Simulation summary

Calculations on BaN6Zr4(001) surface (P2/m) with r2SCAN meta-GGA yield an ionization potential of 1.49 eV.